orthorhombic Zn₅Pd₂Mg₅ in Immm / r²SCAN / elastic constant (C44): 41.0 GPa / elastic constant (C55): 55.9 GPa / elastic constant (C66): 18.4 GPa
FeCoAl2 in Pmma / r²SCAN / elastic constant (C44): 133 GPa / elastic constant (C55): 45.0 GPa / elastic constant (C66): 145 GPa
Sr2InS4 in P-1 / r2SCAN+rVV10 / elastic constant (C45): 0.8 GPa / elastic constant (C46): 0.1 GPa / elastic constant (C56): -1.4 GPa
Ba2ZnGa in R3m / r2SCAN+rVV10 / elastic constant (C11): 35.9 GPa / elastic constant (C12): 9.7 GPa / elastic constant (C13): 10.0 GPa / elastic constant (C33): 20.3 GPa / elastic constant (C44): 0.6 GPa / elastic constant (C14): 1.7 GPa
hexagonal VHf₆Sb₂ in P-62m / r²SCAN / elastic constant (C11): 173 GPa / elastic constant (C12): 116 GPa / elastic constant (C13): 85.9 GPa / elastic constant (C33): 155 GPa / elastic constant (C44): 83.7 GPa
tetragonal BiSnIn₅ in P4/mmm / r²SCAN / elastic constant (C11): 50.6 GPa / elastic constant (C12): 34.8 GPa / elastic constant (C13): 37.7 GPa / elastic constant (C33): 58.6 GPa / elastic constant (C44): 2.5 GPa / elastic constant (C66): 15.7 GPa
NaLi2BO3 in P21/c / r²SCAN / elastic constant (C44): 48.8 GPa / elastic constant (C55): 35.0 GPa / elastic constant (C66): 46.1 GPa / elastic constant (C15): -10.2 GPa / elastic constant (C25): -2.5 GPa / elastic constant (C35): -6.1 GPa
tetragonal Ga₂AgSc in P4/mmm / r²SCAN / elastic constant (C11): 140 GPa / elastic constant (C12): 60.7 GPa / elastic constant (C13): 66.7 GPa / elastic constant (C33): 146 GPa / elastic constant (C44): 56.3 GPa / elastic constant (C66): 52.0 GPa
monoclinic VNbO₄ in P2₁/c / r2SCAN+U / elastic constant (C11): 371 GPa / elastic constant (C12): 137 GPa / elastic constant (C13): 111 GPa / elastic constant (C22): 317 GPa / elastic constant (C23): 145 GPa / elastic constant (C33): 282 GPa
tetragonal Ga₄Ir₃RhLa₂ in P-4m2 / r²SCAN / elastic constant (C11): 198 GPa / elastic constant (C12): 102 GPa / elastic constant (C13): 117 GPa / elastic constant (C33): 200 GPa / elastic constant (C44): 35.4 GPa / elastic constant (C66): 35.8 GPa
monoclinic Ti₄ScSe₈ in C2 / r²SCAN / elastic constant (C44): 28.9 GPa / elastic constant (C55): 33.2 GPa / elastic constant (C66): 46.7 GPa / elastic constant (C15): 8.8 GPa / elastic constant (C25): -7.2 GPa / elastic constant (C35): 0.4 GPa
Rb2NaGdF6 in Fm-3m / r²SCAN / elastic constant (C11): 80.7 GPa / elastic constant (C12): 19.5 GPa / elastic constant (C44): 16.6 GPa
hexagonal Fe₃CrNb₂ in P6₃/mmc / r²SCAN / elastic constant (C11): 313 GPa / elastic constant (C12): 136 GPa / elastic constant (C13): 89.3 GPa / elastic constant (C33): 307 GPa / elastic constant (C44): 71.0 GPa
tetragonal NiCrCaP₂ in I-4m2 / r²SCAN / elastic constant (C11): 184 GPa / elastic constant (C12): 57.5 GPa / elastic constant (C13): 47.2 GPa / elastic constant (C33): 78.4 GPa / elastic constant (C44): 20.7 GPa / elastic constant (C66): 74.9 GPa
Zr5Al3C in P63/mcm / r²SCAN / elastic constant (C11): 223 GPa / elastic constant (C12): 71.3 GPa / elastic constant (C13): 63.3 GPa / elastic constant (C33): 156 GPa / elastic constant (C44): 67.4 GPa
monoclinic C₅H₄O₂N₂ in P2₁ / r2SCAN+rVV10 / elastic constant (C44): 23.8 GPa / elastic constant (C55): 9.4 GPa / elastic constant (C66): 9.5 GPa / elastic constant (C15): -0.4 GPa / elastic constant (C25): -8.3 GPa / elastic constant (C35): -5.3 GPa
orthorhombic AgKCO₃ in Pcca / r²SCAN / elastic constant (C11): 61.3 GPa / elastic constant (C12): 33.1 GPa / elastic constant (C13): 14.1 GPa / elastic constant (C22): 126 GPa / elastic constant (C23): 20.3 GPa / elastic constant (C33): 60.0 GPa
quaternary Heusler AlCoFeTa / r²SCAN / elastic constant (C11): 335 GPa / elastic constant (C12): 125 GPa / elastic constant (C44): 141 GPa
orthorhombic NiHo₂Ge₆ in Amm2 / r²SCAN / elastic constant (C11): 162 GPa / elastic constant (C12): 49.8 GPa / elastic constant (C13): 47.6 GPa / elastic constant (C22): 178 GPa / elastic constant (C23): 52.8 GPa / elastic constant (C33): 202 GPa
monoclinic PdNi₃Zr₃As₄ in Pm / r²SCAN / elastic constant (C46): -0.1 GPa
triclinic HfSc₃Y in P-1 / r²SCAN / elastic constant (C24): 2.7 GPa / elastic constant (C25): -1.0 GPa / elastic constant (C26): 0.3 GPa / elastic constant (C34): 2.5 GPa / elastic constant (C35): -1.5 GPa / elastic constant (C36): 1.3 GPa
monoclinic PdNb₂Te₆ in C2/m / r2SCAN+rVV10 / elastic constant (C44): 17.2 GPa / elastic constant (C55): 12.1 GPa / elastic constant (C66): 11.7 GPa / elastic constant (C15): 5.3 GPa / elastic constant (C25): 1.2 GPa / elastic constant (C35): 5.7 GPa
monoclinic Al₇YN₈ in Cm / r²SCAN / elastic constant (C44): 89.1 GPa / elastic constant (C55): 93.5 GPa / elastic constant (C66): 93.6 GPa / elastic constant (C15): -2.2 GPa / elastic constant (C25): 13.2 GPa / elastic constant (C35): 4.5 GPa
monoclinic ZrHf₅N₆ in C2/m / r²SCAN / elastic constant (C46): 53.0 GPa
AgInF6 in R-3 / r²SCAN / elastic constant (C15): 0.5 GPa
orthorhombic MnPS in Pmn2₁ / r²SCAN / elastic constant (C44): 54.8 GPa / elastic constant (C55): 32.6 GPa / elastic constant (C66): 41.8 GPa
trigonal Cu₂Mn₂Ca₃P₄ in P-3m1 / r²SCAN / elastic constant (C11): 162 GPa / elastic constant (C12): 44.0 GPa / elastic constant (C13): 35.4 GPa / elastic constant (C33): 120 GPa / elastic constant (C44): 48.9 GPa / elastic constant (C14): 2.7 GPa
Mn12O7F17 in P1 / r2SCAN+U / elastic constant (C45): -9.5 GPa / elastic constant (C46): -3.0 GPa / elastic constant (C56): 1.6 GPa
tetragonal ZnAu₂AgMg₂Sc₂ in P-4m2 / r²SCAN / elastic constant (C11): 155 GPa / elastic constant (C12): 41.3 GPa / elastic constant (C13): 79.3 GPa / elastic constant (C33): 118 GPa / elastic constant (C44): 56.8 GPa / elastic constant (C66): 19.3 GPa
monoclinic EuKP₄O₁₂ in P2₁/c / r²SCAN / elastic constant (C46): -16.5 GPa
monoclinic Li₂ThAs₂O₈ in P2₁/c / r²SCAN / elastic constant (C46): -0.6 GPa
orthorhombic Co₃La₂Si₅ in Ibam / r²SCAN / elastic constant (C11): 227 GPa / elastic constant (C12): 94.6 GPa / elastic constant (C13): 85.0 GPa / elastic constant (C22): 192 GPa / elastic constant (C23): 92.1 GPa / elastic constant (C33): 181 GPa